Task: estimate the ωB97M-V/SMD//B3LYP-D4 with no outer waters and a literature proton hydration energy result for the dissociation of [Ir(OH)2(H2O)4]⁺ into [Ir(OH)3(H2O)3] and H⁺ in aqueous solution (remark: this method missed its lab check; the method's mean absolute error on like measurements is 4.1 log units).
Answer: ionisation constant pKa at 25 °C 4.5 and ΔG° of reaction at 25 °C 25.5 kJ/mol

Task: estimate the LC-ωPBE-D3(BJ)/SMD//B3LYP-D4 with no outer waters and a literature proton hydration energy result for the reaction [Co(C2HO4)(H2O)5]⁺ ⇌ [Co(C2O4)(H2O)4] + H2O + H⁺ in aqueous solution (ligand, in any protonation state: oxalate) (remark: the same calculation in ωB97M-V/SMD missed its lab check; the method's mean absolute error on like measurements is 4.1 log units).
Answer: ionisation constant pKa at 25 °C -2.2

Q: What does ωB97M-V/SMD//B3LYP-D4 with no outer waters and a literature proton hydration energy give for the loss of H⁺ from the C3H8NO2⁺ cation to give neutral C3H7NO2 in water (ligand, in any protonation state: β-alaninate) (remark: this method missed its lab check; the method's mean absolute error on like measurements is 3.0 log units)?
A: The ionisation constant pKa at 25 °C is 3.5 and the ΔG° of reaction at 25 °C is 19.9 kJ/mol.

Task: estimate the PBE0-D3(BJ)/SMD//B3LYP-D4 with 12 explicit outer waters result for the reaction [Ir(OH)4(H2O)2](aq) ⇌ [Ir(OH)5(H2O)]⁻(aq) + H⁺(aq) (remark: the same calculation in ωB97M-V/SMD missed its lab check; the method's mean absolute error on like measurements is 2.2 log units).
Answer: ionisation constant pKa at 25 °C 5.2

Q: What does r²SCAN-D4/SMD//B3LYP-D4 with 12 explicit outer waters give for the aqueous equilibrium [NbOCl(OH)3(H2O)]⁻ ⇌ [NbOCl(OH)4]²⁻ + H⁺ (remark: the same calculation in ωB97M-V/SMD missed its lab check; the method's mean absolute error on like measurements is 2.6 log units; a species often fell apart among outer waters)?
A: The ionisation constant pKa at 25 °C is 7.0.

Task: estimate the ωB97M-V/C-PCM//B3LYP-D4 with no outer waters and a literature proton hydration energy result for the aqueous equilibrium [Ba(OH)(H2O)7]⁺ ⇌ [Ba(OH)2(H2O)5] + H2O + H⁺ (remark: the same calculation in ωB97M-V/SMD missed its lab check).
Answer: ionisation constant pKa at 25 °C 16.2

Q: What does r²SCAN-D4/SMD//B3LYP-D4 with 12 explicit outer waters give for [Ba(HO2)(H2O)8]⁺(aq) ⇌ [Ba(HO2)(OH)(H2O)5](aq) + 2 H2O + H⁺(aq) (ligand, in any protonation state: peroxide) (remark: the same calculation in ωB97M-V/SMD missed its lab check; the method's mean absolute error on like measurements is 2.6 log units)?
A: The ionisation constant pKa at 25 °C is 16.7.

Task: estimate the r²SCAN-D4/SMD//B3LYP-D4 with 12 explicit outer waters result for the acid dissociation C3H3O4⁻ ⇌ C3H2O4²⁻ + H⁺ in aqueous solution (ligand, in any protonation state: malonate) (remark: the method's mean absolute error on like measurements is 2.0 log units; a structure keeps a stray imaginary mode).
Answer: ionisation constant pKa at 25 °C 4.1

Task: estimate the ωB97M-V/SMD//B3LYP-D4 with no outer waters and a literature proton hydration energy result for H4P2O7(aq) ⇌ H⁺(aq) + H3P2O7⁻(aq) (ligand, in any protonation state: pyrophosphate) (remark: this method missed its lab check; the method's mean absolute error on like measurements is 3.0 log units).
Answer: ionisation constant pKa at 25 °C -3.7 and ΔG° of reaction at 25 °C -20.8 kJ/mol

Q: What does ωB97M-V/C-PCM//B3LYP-D4 with no outer waters and a literature proton hydration energy give for BF(OH)2(aq) + H2O = BF(OH)3⁻ + H⁺ (remark: the same calculation in ωB97M-V/SMD missed its lab check)?
A: The ionisation constant pKa at 25 °C is 6.3.

Q: What does ωB97M-V/C-PCM//B3LYP-D4 with no outer waters and a literature proton hydration energy give for the reaction [CoCl3(H2O)3](aq) ⇌ [CoCl3(OH)(H2O)2]⁻(aq) + H⁺(aq) (remark: the same calculation in ωB97M-V/SMD missed its lab check; a closed shell was kept, though an open one is lower)?
A: The ionisation constant pKa at 25 °C is 3.6.

Q: What does r²SCAN-D4/SMD//B3LYP-D4 with 12 explicit outer waters give for the aqueous equilibrium [Fe(C2H7O7P2)(H2O)4]²⁺ + H2O ⇌ [Fe(C2H6O7P2)(H2O)5]⁺ + H⁺ (ligand, in any protonation state: 1-hydroxyethane-1,1-diphosphonate) (remark: the same calculation in ωB97M-V/SMD missed its lab check; the method's mean absolute error on like measurements is 2.6 log units)?
A: The ionisation constant pKa at 25 °C is 1.4.